Relaxed structures from a DFT study of Al on Si's site next to Si on C's site in SiC (P63mc)

They can include metastable forms and reference structures, such as a clean host or a free molecule. Learned potentials proposed many of the starting structures, and made any amorphous part.

A periodic cell (AlC79Si80, net moment 1 μB), relaxed in HSE06:
160
Lattice="-6.1558 10.6622 0 7.6948 -2.6655 -10.0772 -12.3116 -5.3311 0" pbc="T T T"
Si -3.08 5.33 -8.272
C -6.148 -5.298 -8.189
C -3.113 -5.327 -8.189
C -7.693 -2.672 -8.187
C -4.613 -2.657 -8.189
C -1.544 -2.666 -8.187
C 1.497 -2.6 -8.192
C 4.664 -2.589 -8.19
C -9.199 -0.002 -8.19
C -6.16 -0.032 -8.189
C -3.076 -0.001 -8.186
C -0.002 -0.001 -8.192
C 3.076 0.005 -8.19
C -4.661 2.587 -8.194
C -1.5 2.598 -8.192
C -10.771 2.669 -8.187
C -7.704 2.66 -8.19
C 1.547 2.664 -8.188
C -6.247 5.331 -8.195
C 0.091 5.335 -8.189
Si -4.633 -6.215 -7.559
Si -3.085 -3.551 -7.557
Si -0.007 -3.553 -7.555
Si -6.145 -3.538 -7.554
Si -7.686 -0.903 -7.557
Si -4.611 -0.891 -7.556
Si -1.538 -0.888 -7.56
Si 1.519 -0.857 -7.557
Si 4.639 -0.841 -7.56
Si -6.183 1.729 -7.563
Si 0.019 1.745 -7.557
Si -9.235 1.773 -7.559
Si -3.078 1.773 -7.555
Si 3.081 1.776 -7.561
Si -7.751 4.441 -7.563
Si 1.595 4.443 -7.557
Si 0.008 7.114 -7.551
Si -4.839 4.315 -7.511
Si -1.32 4.322 -7.508
Si -3.075 7.358 -7.509
C -7.696 -6.21 -5.666
C -9.236 -3.556 -5.668
C -3.08 -3.552 -5.656
C -6.151 -3.547 -5.654
C -10.761 -0.89 -5.661
C -7.693 -0.892 -5.663
C -4.614 -0.889 -5.655
C -1.537 -0.887 -5.665
C 1.536 -0.883 -5.66
C -12.313 1.777 -5.657
C -9.236 1.775 -5.663
C -6.163 1.771 -5.669
C -3.078 1.785 -5.663
C 0.004 1.772 -5.661
C -10.779 4.442 -5.664
C -7.704 4.439 -5.669
C -6.15 7.104 -5.663
C -4.649 4.424 -5.633
C -1.506 4.427 -5.63
C -3.077 7.143 -5.632
Si -3.078 5.331 -5.071
Si -6.16 -5.33 -5.045
Si -7.701 -2.669 -5.047
Si -4.615 -2.663 -5.018
Si -1.532 -2.667 -5.049
Si -12.292 0.003 -5.023
Si -9.228 -0.001 -5.035
Si -6.158 0.001 -5.046
Si -3.074 0.008 -5.048
Si -0.001 0 -5.033
Si 3.076 0.002 -5.038
Si -13.841 2.679 -5.025
Si -10.773 2.666 -5.038
Si -7.699 2.663 -5.042
Si -4.626 2.651 -5.026
Si -1.532 2.654 -5.024
Si 1.541 2.664 -5.039
Si -9.236 5.328 -5.047
Si -6.174 5.331 -5.025
Si -4.624 8.008 -5.023
C -10.779 -2.666 -3.152
C -7.715 -2.672 -3.167
C -6.159 0.015 -3.167
C -3.072 0.019 -3.167
C -7.693 2.666 -3.155
C -12.326 5.319 -3.165
C -9.222 5.321 -3.167
C -3.079 5.33 -3.169
C -7.676 7.992 -3.167
C -9.236 -5.332 -3.15
C -4.616 -2.664 -3.095
C -12.305 0.004 -3.142
C -9.233 0.001 -3.148
C -0.001 0 -3.145
C -13.848 2.665 -3.144
C -10.771 2.666 -3.15
C -4.619 2.661 -3.143
C -1.538 2.667 -3.143
C -6.16 5.332 -3.142
C -4.615 7.998 -3.142
Si -10.774 -4.441 -2.516
Si -7.699 -4.444 -2.522
Si -12.312 -1.773 -2.517
Si -9.246 -1.776 -2.517
Si -6.215 -1.745 -2.546
Si -3.018 -1.742 -2.546
Si -13.853 0.885 -2.523
Si -10.769 0.892 -2.513
Si -7.698 0.895 -2.518
Si -4.617 0.887 -2.518
Si -1.533 0.897 -2.511
Si -12.312 3.545 -2.514
Si -9.229 3.548 -2.519
Si -15.386 3.554 -2.516
Si -6.158 3.553 -2.516
Si -3.08 3.555 -2.523
Si -10.774 6.154 -2.545
Si -7.695 6.221 -2.518
Si -4.615 6.218 -2.522
Si -6.146 8.887 -2.512
C -6.285 -1.707 -0.679
C -10.775 6.074 -0.678
C -9.103 8.961 -0.678
C -10.772 -4.44 -0.623
C -12.317 -1.766 -0.626
C -9.265 -1.777 -0.626
C -13.857 0.878 -0.629
C -10.773 0.891 -0.621
C -7.705 0.905 -0.627
C -4.617 0.886 -0.624
C -1.524 0.916 -0.621
C -12.322 3.528 -0.624
C -9.224 3.539 -0.627
C -15.378 3.553 -0.624
C -6.157 3.555 -0.624
C -3.083 3.554 -0.627
C -13.852 6.219 -0.627
C -7.695 6.223 -0.624
C -4.613 6.218 -0.626
Al -10.771 7.999 -0.551
C -6.125 8.886 -0.622
Si -12.308 -5.328 0
Si -10.79 -2.662 -0.001
Si -7.725 -2.661 -0.011
Si -13.848 -2.648 -0.001
Si -12.311 0.005 -0.003
Si -9.237 0.001 -0.002
Si -6.174 0.015 -0.009
Si -3.057 0.022 -0.007
Si -13.852 2.648 -0.002
Si -16.91 2.665 -0.002
Si -10.77 2.665 -0.001
Si -7.696 2.665 -0.002
Si -4.619 2.665 -0.003
Si -15.39 5.33 -0.003
Si -12.321 5.304 -0.01
Si -9.227 5.31 -0.008
Si -6.154 5.332 -0.002
Si -3.08 5.326 -0.001
Si -7.664 8.005 -0.006

A periodic cell (AlC79Si80, charge +1), relaxed in HSE06:
160
Lattice="-6.1558 10.6622 0 7.6948 -2.6655 -10.0772 -12.3116 -5.3311 0" pbc="T T T"
Si -3.083 5.329 -8.39
C -6.148 -5.295 -8.188
C -3.115 -5.324 -8.187
C -7.692 -2.672 -8.187
C -4.614 -2.656 -8.187
C -1.548 -2.664 -8.186
C 1.492 -2.593 -8.194
C 4.667 -2.582 -8.195
C -9.199 -0.002 -8.193
C -6.16 -0.034 -8.189
C -3.078 -0.004 -8.186
C -0.003 0 -8.194
C 3.076 0.008 -8.191
C -4.665 2.581 -8.195
C -1.497 2.592 -8.195
C -10.77 2.671 -8.191
C -7.705 2.66 -8.19
C 1.55 2.664 -8.191
C -6.256 5.332 -8.194
C 0.098 5.336 -8.195
Si -4.634 -6.214 -7.559
Si -6.145 -3.536 -7.551
Si -3.089 -3.55 -7.553
Si -0.013 -3.549 -7.557
Si -7.686 -0.903 -7.558
Si -4.613 -0.893 -7.552
Si -1.538 -0.887 -7.56
Si 1.52 -0.85 -7.557
Si 4.639 -0.833 -7.559
Si -6.189 1.725 -7.561
Si 0.025 1.744 -7.557
Si -9.236 1.772 -7.561
Si -3.078 1.767 -7.558
Si 3.083 1.778 -7.561
Si -7.758 4.439 -7.56
Si 1.6 4.441 -7.558
Si 0.013 7.117 -7.556
Si -3.075 7.362 -7.551
Si -4.844 4.313 -7.548
Si -1.317 4.321 -7.55
C -7.696 -6.209 -5.666
C -9.234 -3.554 -5.666
C -10.762 -0.89 -5.665
C -7.694 -0.891 -5.662
C -1.536 -0.886 -5.664
C 1.538 -0.881 -5.663
C -12.312 1.778 -5.666
C -9.237 1.775 -5.666
C -6.164 1.771 -5.668
C -3.078 1.782 -5.667
C 0.006 1.774 -5.664
C -10.779 4.443 -5.663
C -7.706 4.44 -5.668
C -4.637 4.432 -5.668
C -1.521 4.436 -5.67
C -6.154 7.107 -5.667
C -3.077 7.128 -5.671
C -3.083 -3.55 -5.644
C -6.149 -3.546 -5.641
C -4.615 -0.891 -5.643
Si -3.079 5.331 -5.083
Si -6.159 -5.332 -5.044
Si -7.703 -2.665 -5.045
Si -4.615 -2.662 -5.01
Si -1.532 -2.663 -5.05
Si -12.296 0.005 -5.039
Si -9.231 0.001 -5.038
Si -6.161 0.002 -5.045
Si -3.072 0.008 -5.049
Si 0.002 0.003 -5.035
Si 3.076 0.004 -5.038
Si -13.841 2.676 -5.041
Si -10.772 2.665 -5.042
Si -7.701 2.663 -5.043
Si -4.624 2.653 -5.04
Si -1.533 2.657 -5.04
Si 1.541 2.666 -5.04
Si -9.238 5.326 -5.047
Si -6.171 5.333 -5.039
Si -4.623 8.007 -5.039
C -9.235 -5.331 -3.151
C -10.78 -2.665 -3.154
C -7.719 -2.67 -3.157
C -12.31 0.003 -3.155
C -9.236 0.002 -3.15
C -6.162 0.019 -3.158
C -3.069 0.025 -3.161
C -13.853 2.661 -3.157
C -10.773 2.664 -3.153
C -7.694 2.667 -3.157
C -4.62 2.666 -3.155
C -1.538 2.674 -3.157
C -12.327 5.316 -3.157
C -9.221 5.318 -3.159
C -6.156 5.331 -3.154
C -3.08 5.33 -3.183
C -7.67 7.994 -3.162
C -4.609 7.997 -3.156
C 0.002 0.003 -3.148
C -4.615 -2.663 -3.045
Si -10.772 -4.438 -2.517
Si -7.704 -4.446 -2.516
Si -12.314 -1.77 -2.522
Si -9.256 -1.772 -2.516
Si -6.243 -1.728 -2.545
Si -2.987 -1.723 -2.548
Si -13.855 0.883 -2.531
Si -10.775 0.89 -2.519
Si -7.707 0.901 -2.517
Si -4.617 0.896 -2.518
Si -1.524 0.908 -2.516
Si -12.317 3.534 -2.518
Si -9.23 3.539 -2.519
Si -15.384 3.554 -2.521
Si -6.158 3.554 -2.522
Si -3.079 3.559 -2.53
Si -10.774 6.123 -2.544
Si -7.688 6.218 -2.519
Si -4.612 6.218 -2.529
Si -6.133 8.891 -2.517
Al -10.768 8.002 -0.808
C -10.771 -4.437 -0.624
C -12.317 -1.765 -0.63
C -9.265 -1.774 -0.627
C -6.269 -1.714 -0.626
C -13.857 0.878 -0.635
C -10.777 0.89 -0.626
C -7.709 0.904 -0.628
C -4.617 0.89 -0.626
C -1.521 0.919 -0.627
C -12.323 3.527 -0.629
C -9.227 3.537 -0.63
C -15.377 3.553 -0.628
C -6.157 3.555 -0.628
C -3.082 3.556 -0.634
C -10.775 6.093 -0.626
C -13.853 6.219 -0.624
C -7.692 6.222 -0.626
C -4.611 6.219 -0.632
C -6.122 8.889 -0.628
C -9.114 8.956 -0.632
Si -12.305 -5.325 -0.003
Si -10.793 -2.66 -0.001
Si -7.741 -2.666 -0.002
Si -13.848 -2.643 -0.003
Si -12.314 0.005 -0.003
Si -9.243 0.002 -0.001
Si -6.176 0.034 -0.002
Si -3.054 0.041 -0.003
Si -13.854 2.646 -0.003
Si -16.907 2.664 -0.005
Si -10.774 2.661 -0.002
Si -7.696 2.666 -0.003
Si -4.618 2.672 -0.005
Si -15.394 5.328 -0.002
Si -12.335 5.294 -0.003
Si -9.214 5.3 -0.002
Si -6.148 5.331 -0.005
Si -3.078 5.327 -0.003
Si -7.647 8 -0.003

A periodic cell (AlC79Si80, net moment 1 μB), relaxed in HSE06:
160
Lattice="-6.1558 10.6622 0 7.6948 -2.6655 -10.0772 -12.3116 -5.3311 0" pbc="T T T"
Si -3.079 5.33 -8.274
C -6.148 -5.298 -8.191
C -3.112 -5.327 -8.191
C -7.693 -2.672 -8.189
C -4.613 -2.657 -8.192
C -1.544 -2.666 -8.189
C 1.497 -2.6 -8.195
C 4.665 -2.589 -8.193
C -9.199 -0.002 -8.193
C -6.16 -0.032 -8.192
C -3.075 -0.001 -8.189
C -0.001 -0.001 -8.194
C 3.076 0.006 -8.192
C -4.661 2.588 -8.197
C -1.5 2.598 -8.195
C -10.77 2.669 -8.19
C -7.703 2.66 -8.193
C 1.548 2.664 -8.191
C -6.247 5.331 -8.197
C 0.092 5.335 -8.192
Si -4.632 -6.215 -7.561
Si -3.085 -3.551 -7.559
Si -0.006 -3.553 -7.558
Si -6.145 -3.538 -7.556
Si -7.685 -0.903 -7.559
Si -4.611 -0.891 -7.558
Si -1.537 -0.888 -7.563
Si 1.519 -0.857 -7.56
Si 4.639 -0.84 -7.563
Si -6.183 1.73 -7.565
Si 0.02 1.746 -7.56
Si -9.234 1.773 -7.562
Si -3.077 1.773 -7.558
Si 3.082 1.776 -7.563
Si -7.75 4.441 -7.565
Si 1.595 4.443 -7.56
Si 0.009 7.114 -7.554
Si -4.839 4.315 -7.513
Si -1.319 4.322 -7.51
Si -3.074 7.358 -7.511
C -7.695 -6.21 -5.669
C -9.235 -3.556 -5.671
C -3.08 -3.552 -5.659
C -6.15 -3.547 -5.656
C -10.76 -0.89 -5.663
C -7.692 -0.892 -5.666
C -4.613 -0.889 -5.658
C -1.536 -0.887 -5.668
C 1.536 -0.882 -5.663
C -12.313 1.777 -5.659
C -9.236 1.775 -5.666
C -6.163 1.771 -5.672
C -3.077 1.785 -5.665
C 0.005 1.772 -5.663
C -10.778 4.443 -5.667
C -7.704 4.439 -5.671
C -6.15 7.104 -5.665
C -4.648 4.424 -5.635
C -1.505 4.428 -5.633
C -3.076 7.143 -5.634
Si -1.532 -2.667 -5.051
Si -3.074 0.008 -5.05
Si -3.077 5.331 -5.073
Si -6.16 -5.33 -5.047
Si -7.701 -2.669 -5.049
Si -4.614 -2.662 -5.02
Si -12.292 0.003 -5.025
Si -9.227 0 -5.038
Si -6.157 0.001 -5.048
Si 0 0 -5.035
Si 3.076 0.002 -5.041
Si -13.841 2.68 -5.027
Si -10.772 2.666 -5.041
Si -7.698 2.663 -5.045
Si -4.625 2.651 -5.028
Si -1.531 2.654 -5.026
Si 1.541 2.664 -5.041
Si -9.235 5.328 -5.05
Si -6.173 5.331 -5.028
Si -4.624 8.008 -5.026
C -9.236 -5.332 -3.152
C -10.778 -2.666 -3.154
C -7.714 -2.672 -3.169
C -9.232 0.001 -3.151
C -6.158 0.016 -3.169
C -3.072 0.02 -3.169
C -10.77 2.666 -3.152
C -7.693 2.666 -3.158
C -12.325 5.32 -3.168
C -9.221 5.322 -3.17
C -3.078 5.33 -3.172
C -7.675 7.992 -3.17
C -4.615 -2.664 -3.097
C -12.304 0.004 -3.144
C 0 0.001 -3.148
C -13.847 2.665 -3.147
C -4.619 2.661 -3.146
C -1.537 2.667 -3.146
C -6.159 5.332 -3.145
C -4.614 7.999 -3.145
Si -10.773 -4.441 -2.519
Si -7.698 -4.444 -2.524
Si -12.312 -1.773 -2.519
Si -9.246 -1.776 -2.52
Si -6.215 -1.745 -2.548
Si -3.018 -1.742 -2.548
Si -13.852 0.885 -2.526
Si -10.768 0.892 -2.515
Si -7.698 0.895 -2.52
Si -4.616 0.887 -2.52
Si -1.532 0.897 -2.514
Si -12.312 3.545 -2.516
Si -9.229 3.549 -2.521
Si -15.385 3.554 -2.518
Si -6.157 3.553 -2.519
Si -3.079 3.555 -2.525
Si -10.773 6.155 -2.547
Si -7.695 6.221 -2.521
Si -4.614 6.218 -2.524
Si -6.145 8.887 -2.514
C -6.284 -1.707 -0.681
C -10.774 6.075 -0.68
C -9.102 8.961 -0.68
C -10.771 -4.44 -0.625
C -12.316 -1.766 -0.629
C -9.264 -1.777 -0.628
C -13.856 0.878 -0.631
C -10.773 0.891 -0.624
C -7.705 0.905 -0.629
C -4.616 0.886 -0.627
C -1.523 0.916 -0.623
C -12.322 3.528 -0.626
C -9.223 3.539 -0.63
C -15.378 3.553 -0.627
C -6.156 3.555 -0.626
C -3.082 3.555 -0.63
C -13.851 6.219 -0.63
C -7.694 6.223 -0.627
C -4.612 6.218 -0.628
Al -10.771 7.999 -0.553
C -6.124 8.887 -0.624
Si -12.307 -5.328 -0.003
Si -10.79 -2.662 -0.004
Si -7.725 -2.66 -0.013
Si -13.847 -2.648 -0.004
Si -12.311 0.005 -0.005
Si -9.237 0.001 -0.004
Si -6.173 0.015 -0.011
Si -3.056 0.022 -0.009
Si -13.851 2.648 -0.005
Si -16.909 2.665 -0.004
Si -10.77 2.665 -0.003
Si -7.696 2.665 -0.005
Si -4.618 2.665 -0.006
Si -15.389 5.33 -0.005
Si -12.321 5.304 -0.013
Si -9.227 5.31 -0.011
Si -6.153 5.332 -0.005
Si -3.079 5.326 -0.003
Si -7.664 8.005 -0.009

A periodic cell (AlC79Si80, charge -1), relaxed in HSE06:
160
Lattice="-6.1558 10.6622 0 7.6948 -2.6655 -10.0772 -12.3116 -5.3311 0" pbc="T T T"
Si -3.078 5.331 -8.262
C -6.149 -5.301 -8.192
C -3.11 -5.329 -8.193
C -7.695 -2.672 -8.19
C -4.612 -2.657 -8.194
C -1.54 -2.666 -8.19
C 1.503 -2.608 -8.191
C 4.659 -2.598 -8.188
C -9.202 -0.002 -8.19
C -6.16 -0.029 -8.193
C -3.074 0.002 -8.189
C 0 0 -8.193
C 3.075 0.003 -8.191
C -4.656 2.598 -8.194
C -1.504 2.608 -8.19
C -10.772 2.668 -8.187
C -7.702 2.661 -8.193
C 1.545 2.665 -8.189
C -6.236 5.33 -8.196
C 0.081 5.335 -8.186
Si -4.631 -6.216 -7.562
Si -3.081 -3.552 -7.564
Si 0.002 -3.557 -7.558
Si -6.146 -3.54 -7.561
Si -7.686 -0.901 -7.56
Si -4.61 -0.887 -7.563
Si -1.536 -0.888 -7.564
Si 1.52 -0.866 -7.561
Si 4.636 -0.851 -7.565
Si -6.175 1.738 -7.568
Si -9.234 1.775 -7.561
Si -3.077 1.782 -7.557
Si 0.012 1.751 -7.56
Si 3.078 1.774 -7.565
Si -7.739 4.444 -7.568
Si 1.585 4.446 -7.56
Si 0.002 7.11 -7.551
Si -4.81 4.332 -7.483
Si -1.347 4.338 -7.478
Si -3.075 7.326 -7.479
C -7.696 -6.211 -5.67
C -9.238 -3.557 -5.673
C -3.078 -3.553 -5.67
C -6.151 -3.548 -5.667
C -10.759 -0.889 -5.66
C -7.692 -0.892 -5.668
C -4.613 -0.886 -5.669
C -1.537 -0.887 -5.669
C 1.534 -0.883 -5.661
C -12.314 1.776 -5.652
C -9.235 1.775 -5.664
C -6.162 1.772 -5.674
C -3.077 1.79 -5.663
C 0.004 1.771 -5.661
C -10.778 4.443 -5.669
C -7.703 4.439 -5.673
C -6.146 7.102 -5.663
C -4.66 4.418 -5.604
C -1.493 4.421 -5.6
C -3.076 7.158 -5.602
Si -6.162 -5.328 -5.051
Si -7.701 -2.671 -5.054
Si -1.53 -2.67 -5.054
Si -6.154 0.003 -5.052
Si -3.075 0.011 -5.053
Si -9.233 5.329 -5.053
Si -3.078 5.331 -5.072
Si -4.613 -2.662 -5.033
Si -12.29 0.001 -5.013
Si -9.226 -0.001 -5.037
Si -0.002 -0.001 -5.035
Si 3.075 0.001 -5.042
Si -13.843 2.683 -5.015
Si -10.773 2.667 -5.039
Si -7.696 2.665 -5.044
Si -4.628 2.652 -5.018
Si -1.529 2.655 -5.014
Si 1.54 2.664 -5.041
Si -6.174 5.329 -5.017
Si -4.623 8.01 -5.014
C -9.237 -5.333 -3.152
C -10.777 -2.666 -3.153
C -7.714 -2.675 -3.18
C -6.155 0.016 -3.179
C -3.074 0.019 -3.178
C -7.692 2.667 -3.156
C -12.327 5.322 -3.178
C -9.219 5.324 -3.18
C -3.078 5.33 -3.163
C -7.677 7.99 -3.178
C -4.616 -2.664 -3.137
C -12.299 0.007 -3.133
C -9.23 0.001 -3.149
C -0.003 -0.001 -3.146
C -13.843 2.668 -3.136
C -10.768 2.669 -3.15
C -4.619 2.657 -3.136
C -1.538 2.661 -3.135
C -6.163 5.334 -3.135
C -4.62 8 -3.134
Si -6.202 -1.753 -2.557
Si -3.031 -1.75 -2.555
Si -10.773 6.169 -2.556
Si -10.775 -4.443 -2.518
Si -7.695 -4.443 -2.528
Si -12.312 -1.774 -2.515
Si -9.239 -1.779 -2.52
Si -13.852 0.886 -2.521
Si -10.764 0.895 -2.51
Si -7.691 0.892 -2.519
Si -4.616 0.881 -2.52
Si -1.539 0.89 -2.509
Si -15.387 3.554 -2.515
Si -12.308 3.554 -2.512
Si -9.227 3.556 -2.52
Si -6.157 3.554 -2.515
Si -3.08 3.555 -2.52
Si -7.7 6.225 -2.52
Si -4.615 6.218 -2.519
Si -6.155 8.885 -2.509
C -6.289 -1.704 -0.722
C -2.942 -1.699 -0.719
C -10.774 6.069 -0.721
C -10.773 -4.441 -0.625
C -12.316 -1.767 -0.626
C -9.262 -1.779 -0.628
C -13.856 0.879 -0.627
C -10.769 0.893 -0.62
C -7.7 0.905 -0.628
C -4.616 0.882 -0.626
C -1.527 0.912 -0.619
C -12.321 3.533 -0.622
C -9.22 3.543 -0.628
C -15.379 3.554 -0.624
C -6.156 3.555 -0.623
C -3.083 3.554 -0.625
C -13.85 6.219 -0.633
C -7.697 6.225 -0.626
C -4.614 6.219 -0.624
C -6.129 8.884 -0.619
Al -10.771 7.998 -0.413
Si -13.848 -2.652 -0.003
Si -10.787 -2.663 -0.004
Si -7.706 -2.656 -0.018
Si -12.309 0.005 -0.005
Si -9.231 0 -0.005
Si -6.168 -0.003 -0.014
Si -3.062 0.002 -0.011
Si 0.001 0 0
Si -16.913 2.667 -0.002
Si -13.85 2.652 -0.004
Si -10.767 2.671 -0.003
Si -7.696 2.665 -0.003
Si -4.619 2.659 -0.004
Si -15.386 5.333 -0.005
Si -12.307 5.318 -0.016
Si -9.241 5.324 -0.014
Si -6.159 5.335 -0.003
Si -3.081 5.326 -0.002
Si -7.684 8.01 -0.01
